First-principles data

compound & space group & case & theory & remark & result \\
\hline
Ti₆Ag₃Au₅ & Amm2, no. 38 & - & DFT-r2SCAN & doubtful: the cells may be in different spin or electronic states, so their differences needn't come from the stated change & spin polarization ratio near the Fermi energy 13.42 %; largest local spin magnetic moment μ_spin 0.726 Bohr magnetons; energy relative to the composition-weighted average of Ti₃Au₄ and Ti₃Ag₄ in their I4/mmm forms -11.53 meV/atom \\
rock-salt nickel oxide & - & Sb at the Ni position (SbNi), 1 in 16 & DFT-PBEsol & not the ground state & spin polarization ratio near the Fermi energy -35.16 % \\
cubic BaFeO₃ & - & - & r²SCAN-L & doubtful & spin polarization ratio near the Fermi energy -20.15 % \\
ScPdNi2 & P4/mmm & Cu substituting for Pd, 1 in 8 & EV93 & doubtful: the average over energy may be far from the value at the Fermi level itself, and can even change the other way & spin polarization ratio near the Fermi energy -26.35 % \\
CrPt7 & Fm-3m & - & HSE12 & doubtful: the cells may be in different spin or electronic states, so their differences needn't come from the stated change & spin polarization ratio near the Fermi energy -2.51 % \\
Cr₂AlC (chromium aluminum carbide) & R3̄m, no. 166 & Si at the Al position (SiAl), 1 in 7 & DFT-PBEsol & doubtful: the average over energy may be far from the value at the Fermi level itself, and can even change the other way & spin polarization ratio near the Fermi energy -14.96 % \\
WRh₃ & P6₃/mmc, no. 194 & Fe at the Rh position (FeRh), 1 in 18 & DFT-HSE06 & - & spin polarization ratio near the Fermi energy -3.77 %; net spin magnetic moment per cell 5.317 Bohr magnetons; largest local spin magnetic moment μ_spin 3.006 Bohr magnetons \\
corundum-type titanium(III) oxide & - & Cr at the Ti position (CrTi), 25% Cr & r²SCAN+rVV10 & - & spin polarization ratio near the Fermi energy 9.21 %; net spin magnetic moment per cell 2.15 Bohr magnetons; largest local spin magnetic moment μ_spin 2.391 Bohr magnetons \\